| Compound | Space group | Functional | Result |
|---|---|---|---|
| Na2(OH)I | P21/m | r2SCAN | quadrupole coupling size (H) 0.308 MHz; highest NQR line (H) 0.232 MHz; field gradient Vzz (I) -13.3 ×10²¹ V/m²; field gradient's asymmetry (I) 0.12; quadrupole coupling size (I) 222 MHz; highest NQR line (I) 66.3 MHz |
| AlMn$_{4}$GeC$_{2}$ | P$\bar{6}$m2 | r2SCAN | quadrupole coupling size (Ge) 72.8 MHz; highest NQR line (Ge) 12.1 MHz; field gradient Vzz (C) 0.45 ×10²¹ V/m²; field gradient's asymmetry (C) 0.00 |
| C11H11NO3S | P-1 | r2SCAN+rVV10 | quadrupole coupling size (S) 30.8 MHz; highest NQR line (S) 17.5 MHz |
| NaCmNb4O12 | I4/mmm | r2SCAN | quadrupole coupling size (Nb) 27.1 MHz; highest NQR line (Nb) 4.44 MHz |
| K3Na3GeI8 | R-3m | r2SCAN+rVV10 | quadrupole coupling size (Na) 0.365 MHz; highest NQR line (Na) 0.189 MHz; field gradient Vzz (Ge) 0.181 ×10²¹ V/m²; field gradient's asymmetry (Ge) 0.00; quadrupole coupling size (Ge) 0.857 MHz; highest NQR line (Ge) 0.143 MHz |
| MgBa$_{2}$SbAs | Cmc2$_{1}$ | r2SCAN+rVV10 | quadrupole coupling size (Sb) 114 MHz; highest NQR line (Sb) 34.2 MHz; field gradient Vzz (As) 8.72 ×10²¹ V/m²; field gradient's asymmetry (As) 0.60; quadrupole coupling size (As) 65.6 MHz; highest NQR line (As) 34.7 MHz |
| NbRbS$_{6}$ | Cc | r2SCAN+rVV10 | quadrupole coupling size (Nb) 28.8 MHz; highest NQR line (Nb) 4.61 MHz |
| CuIrCo2Sc4 | R-3m, #166 | r2SCAN | quadrupole coupling size (Cu) 4.26 MHz; highest NQR line (Cu) 2.16 MHz |
| Ru$_{4}$MgSi$_{3}$ | P4/mmm | r2SCAN | quadrupole coupling size (Ru) 15.9 MHz; highest NQR line (Ru) 4.76 MHz |
| ZnBa$_{2}$B$_{2}$S$_{6}$ | C2/m | r2SCAN | quadrupole coupling size (Zn) 32.8 MHz; highest NQR line (Zn) 9.81 MHz; field gradient Vzz (B) 2.49 ×10²¹ V/m²; field gradient's asymmetry (B) 0.14; quadrupole coupling size (B) 2.44 MHz; highest NQR line (B) 1.22 MHz |
| Ti2VO5 | C2/c | r2SCAN+U | quadrupole coupling size (V) 2.19 MHz; highest NQR line (V) 0.436 MHz |
| Cu$_{2}$Li$_{3}$HP$_{4}$O$_{14}$ | P$\bar{1}$ | r2SCAN+U | quadrupole coupling size (H) 0.040 MHz; highest NQR line (H) 0.038 MHz |
| BiTlLiRb | R3m | r2SCAN+rVV10 | quadrupole coupling size (Bi) 170 MHz; highest NQR line (Bi) 28.3 MHz |
| BaSn6Bi2 | C2/m | r2SCAN+rVV10 | quadrupole coupling size (Bi) 339 MHz; highest NQR line (Bi) 54.1 MHz |
| Ca2PtGa3 | P63/mmc | r2SCAN | quadrupole coupling size (Ga) 24.0 MHz; highest NQR line (Ga) 12.3 MHz |
| KLaC$_{2}$O$_{6}$ | C2/c | r2SCAN | quadrupole coupling size (La) 19.2 MHz; highest NQR line (La) 3.90 MHz; field gradient Vzz (C) 2.96 ×10²¹ V/m²; field gradient's asymmetry (C) 0.23 |
| TiCrMnO$_{6}$ | P4$_{2}$nm | r2SCAN+U | quadrupole coupling size (Cr) 31.6 MHz; highest NQR line (Cr) 15.9 MHz; field gradient Vzz (Ti) 1.80 ×10²¹ V/m²; field gradient's asymmetry (Ti) 0.48; quadrupole coupling size (Ti) 10.8 MHz; highest NQR line (Ti) 2.25 MHz |
| CuSrAs$_{2}$ | P4/nmm | r2SCAN | quadrupole coupling size (Cu) 8.87 MHz; highest NQR line (Cu) 4.43 MHz |
| Cu3Ir4O12 | Im-3 | r2SCAN+U | quadrupole coupling size (O) 5.55 MHz; highest NQR line (O) 1.55 MHz |
| InK$_{4}$Br$_{4}$Cl | I4/m | r2SCAN+rVV10 | quadrupole coupling size (In) 36.2 MHz; highest NQR line (In) 6.04 MHz; field gradient Vzz (Br) 2.77 ×10²¹ V/m²; field gradient's asymmetry (Br) 0.05; quadrupole coupling size (Br) 20.7 MHz; highest NQR line (Br) 10.4 MHz |
| In$_{2}$ZnNi$_{2}$ | P$\bar{3}$m1 | r2SCAN | quadrupole coupling size (Zn) 21.8 MHz; highest NQR line (Zn) 6.55 MHz; field gradient Vzz (In) -10.8 ×10²¹ V/m²; field gradient's asymmetry (In) 0.00; quadrupole coupling size (In) 202 MHz; highest NQR line (In) 33.7 MHz |
| LiInSe2 | R-3m | r2SCAN | quadrupole coupling size (In) 3.90 MHz; highest NQR line (In) 0.649 MHz; field gradient Vzz (Se) -3.09 ×10²¹ V/m²; field gradient's asymmetry (Se) 0.00 |
| PtPdNi | Cmcm | r2SCAN | quadrupole coupling size (Pd) 28.2 MHz; highest NQR line (Pd) 8.45 MHz |
| Zn$_{4}$Pt$_{2}$La | P4$_{2}$/mnm | r2SCAN | quadrupole coupling size (Zn) 19.0 MHz; highest NQR line (Zn) 5.62 MHz |